Computed values

- C5H3N3 (space group P212121): r²SCAN+rVV10 mean C Bader volume 9.0 Å^3, mean H Bader volume 6.2 Å^3, mean N Bader volume 17.4 Å^3
- ZnGeAsP (space group No. 9): GW (G0W0 from r²SCAN) calculated direct gap Eg^dir 1.70 eV, quasiparticle weight at the valence band maximum 0.77, quasiparticle residue at the bottom of the conduction band 0.78, calculated SOC-corrected band gap 1.64 eV, calculated spin-orbit-corrected direct band-gap energy 1.66 eV
- DyWO4Br (space group No. 2): r2SCAN conduction-band effective mass 1.70 m0
- Ca2AsP (space group No. 160): r²SCAN+rVV10 formation energy from the elements -1.20 eV/atom
- Ti6RuAl (space group No. 12): r2SCAN 450 nm reflectance 57 %, 550 nm reflectance 55 %, 633 nm reflectance 57 %, 650 nm reflectance 57 %
- LaTa2Fe9 (space group R-3m): r2SCAN Fermi-level density of states g(EF) in the presence of SOC 0.67 per eV per atom, spin-orbit-corrected cohesive energy E_coh 4.99 eV/atom
- Sr2MgPt4Al3 (space group No. 115): r2SCAN electric field gradient Vzz at Sr -1.84 ×10²¹ V/m², asymmetry parameter η of the Sr EFG tensor 0.97, magnitude of the Sr quadrupole coupling constant 13.6 MHz, highest Sr NQR frequency 2.08 MHz, electric field gradient Vzz at Mg 1.09 ×10²¹ V/m², asymmetry parameter η of the Mg EFG tensor 0.00
- Ag3TcI2Cl6 (space group No. 12): r²SCAN+rVV10 mean Ag Bader volume 19.8 Å^3, mean Tc Bader volume 12.4 Å^3, mean I Bader volume 38.6 Å^3, mean Cl Bader volume 26.0 Å^3
- gersdorffite-P213 (NiAsS): r2SCAN site-averaged Ni spin moment (incl. induced contributions) 0.23 Bohr magnetons
- Sr2LaIn2Sb4 (space group No. 12): r²SCAN+rVV10 volume-normalised absorption cross-section of a small spherical particle in water over 400–700 nm 11 μm²/μm³, volume-normalised absorption cross-section of a small spherical particle in water over 700–1350 nm 5.0 μm²/μm³
- C2H5N4O3PZn (space group No. 14): r²SCAN+rVV10 O 2p electron count per atom (filled states) 5.1, mean energy of the filled oxygen 2p states measured from the valence band edge -2.97 eV, N 2p electron count per atom (filled states) 4.0, mean energy of the filled nitrogen 2p states measured from the valence band edge -4.19 eV, H 1s electron count per atom (filled states) 0.6, mean energy of the filled hydrogen 1s states measured from the valence band edge -6.39 eV
- CuInBi (space group F-43m): r2SCAN L* value 89, CIELAB a* -1, CIE b* 4, C* (CIELAB color) 4
- MgTaPd4 (space group No. 12): r2SCAN formation energy from the elements -0.47 eV/atom
- MnCu2Au2 (space group No. 12): r2SCAN formation energy from the elements -0.14 eV/atom
- Rb3AgMn2Cl9 (space group No. 164): r2SCAN site-averaged Mn spin moment (incl. induced contributions) 4.49 Bohr magnetons
- Sr4N2HI (space group No. 166): r²SCAN shifted to the HSE06 gap zero-frequency electronic refractive index 2.21, high-frequency dielectric constant 4.86, optical constant n at 589 nm 2.36, optical birefringence (λ → ∞) 0.061, birefringence value (Δn) at λ = 589 nm 0.091, Abbe coefficient 8.8
- LiPuBr3 (space group No. 11): r²SCAN+rVV10 nearest-neighbour bond length d(Li–Br) 2.47 angstrom, nearest-neighbour bond length d(Pu–Br) 2.95 angstrom
- MgHgSe2 (space group No. 156): r²SCAN+rVV10 ab-plane effective electron mass 0.10 m0, me*[001] 0.083 m0
- C10H12N2O2 (space group No. 2): r²SCAN+rVV10 mean C Bader volume 9.5 Å^3, mean H Bader volume 5.8 Å^3, mean O Bader volume 15.1 Å^3, mean N Bader volume 13.4 Å^3
- NH4Zn4(NH3)(PO4)3 (space group No. 2): r²SCAN shifted to the HSE06 gap zero-frequency electronic refractive index 1.58, high-frequency dielectric constant 2.48, optical constant n at 589 nm 1.59, optical birefringence (λ → ∞) 0.010, birefringence value (Δn) at λ = 589 nm 0.011, Abbe coefficient 70
- AgNp4O12 (space group No. 2): r²SCAN shifted to the HSE06 gap zero-frequency electronic refractive index 2.17, high-frequency dielectric constant 4.71, optical constant n at 589 nm 2.28, optical birefringence (λ → ∞) 0.112, birefringence value (Δn) at λ = 589 nm 0.160, lowest photon energy with direct absorption coefficient α_dir ≥ 1 μm⁻¹ 2.64 eV
- Zr2CoNi3Si4 (space group P-4m2): r2SCAN volume dependence of the magnetic moment, ∂ln m/∂ln V 2.30, bulk modulus B 185 GPa
- Ca8AgN4 (space group I4/m): r2SCAN elastic stiffness constant C16 6.4 GPa
- Y3NiRh2In3 (space group No. 189): r2SCAN (ρλ)_max (worst transport axis) 27.9 ×10⁻¹⁶ Ω m²
- Cs2CuICl6 (space group I4/mmm): r²SCAN+rVV10 conduction-band effective mass 0.22 m0
- AgAu2Zn6 (space group No. 12): r2SCAN unscreened plasma energy of the conduction electrons 7.79 eV, minimum unscreened plasma energy over polarizations 6.79 eV, energy of the lowest plasmon mode 10.22 eV, plasmonic figure of merit −ε′/ε″ at 633 nm 1.4, solar energy absorption of an opaque layer 20 %, T_vis of a 10 nm film 29 %
- C24H20AsI (space group No. 82): r²SCAN+rVV10 valence-band separation Ev1 − Ev2 0.00 eV
- V2Ru5Ir (space group No. 38): r2SCAN mean atoms-in-molecules (AIM) charge on V 1.20 e, mean atoms-in-molecules (AIM) charge on Ru -0.31 e, mean atoms-in-molecules (AIM) charge on Ir -0.84 e
- MgRh2As (space group No. 123): r2SCAN volume per atom 14.3 Å^3/atom
- C6H15NO8 (space group No. 4): r²SCAN+rVV10 valence-band separation Ev1 − Ev2 0.00 eV
- ScRuCuGa (space group No. 216), Mössbauer signal from 99Ru nuclei: r2SCAN Ru isomer shift relative to Ru metal -0.28 mm/s, e²qQ for Ru 0.00 mm/s
- Na3La2NpSe6 (space group C2/m): r²SCAN+rVV10 magnetic moment per atom 0.00 Bohr magnetons per atom